AuNbTi2 in Fm-3m, #225 was studied in AM05, where its DOS within ~0.2 eV of EF equals 0.666 states/eV per atom and its avg. Fermi velocity vF equals 2.906 10⁵ m/s.

Within OFR2, MgZr3N4 in I4/mmm is found to have a DOS within ~0.2 eV of EF of 0.222 states/eV per atom.

ordered Hf0.5Ti0.5Te2 in P2/m, #10 (at 6 gigapascals) was studied in rVV10, where its DOS within ~0.2 eV of EF equals 0.385 states/eV per atom.

Co2RhTi in I4/mmm, #139 (at 4.5 gigapascals) was studied in HSE, where its DOS within ~0.2 eV of EF equals 0.656 states/eV per atom and its avg. Fermi velocity vF equals 3.455 10⁵ m/s.

Within HSE, ScHfC2 in P63/mmc is found to have a DOS within ~0.2 eV of EF of 0.335 states/eV per atom.

Within HSE, Al2MoPt in P4/mmm, #123 (at the lattice parameters of MoCuAl2) is found to have a DOS within ~0.2 eV of EF of 0.419 states/eV per atom and an avg. Fermi velocity vF of 3.404 10⁵ m/s.

Al2Ir3Zr2 in R-3m, #166 (at the lattice parameters of Zr2Ir3In2) was studied in r2SCAN+rVV10+SOC, where its DOS within ~0.2 eV of EF equals 0.322 states/eV per atom.

CNP2Ta4 in P-3m1, #164 (at the lattice parameters of V4CP2N) was studied in vdW-DF3-opt2, where its DOS within ~0.2 eV of EF equals 0.380 states/eV per atom.